First-principles data

compound & space group & case & functional & theoretical E$_g$ [eV] & lab value \\
\hline
Mo$_{10}$Ta (110) surface & C2/m, monoclinic & 12.4 Å film & HSE06 & 0.00 & - \\
CdTe & P42/mnm & - & HSE06 & 1.75 & CdTe (F-43m): band gap 1.45 eV (bulk) \\
Ta3W2Mo3 & Immm & (010) surface, 4.5 Å film & PBEsol & 0.00 & - \\
Al$_3$Pd$_7$ (110) surface & C2/m, monoclinic & 3.9 Å film & PBEsol & 0.00 & - \\
NiCo$_2$Zr$_2$ & Immm, orthorhombic & - & PBEsol & 0.00 & - \\
AgAlSe2 & R-3m & (10-10) surface, 5.4 Å film & r2SCAN & 0.00 & bulk AgAlSe2 (chalcopyrite, I-42d): band gap 2.55 eV \\
Sc$_2$FeSi$_2$ & Immm, orthorhombic & - & HISS & 0.00 & - \\
PtPd$_5$Sc$_2$Si & Cm, monoclinic & - & N12 & 0.00 & - \\
ZrCl$_2$I$_2$ & C2/c, monoclinic & - & r²SCAN0 & 4.21 & - \\
Ga$_3$RhSc$_4$ & - & (110) film, about 9 Å thick, with In for the outermost Ga & HSE12s & 0.00 & - \\
Ti5MnPt6 & Immm & - & BEEF-vdW & 0.00 & - \\
Sb$_6$Se$_4$Te$_5$ & C2/m, monoclinic & sheet, 1 layer & HISS & 0.83 & - \\
Sn2Pt2SSe7 & Cm & - & LDA & 0.39 & - \\
In$_3$Mg$_2$Ca$_3$ (010) surface & Immm, orthorhombic & 9.8 Å film & r2SCAN & 0.00 & - \\
NiAu2 & I4/mmm & (110) surface, 6.0 Å film & r2SCAN & 0.00 & - \\
PbInGaO4 & Imma & - & DD-r²SCANH & 2.99 & - \\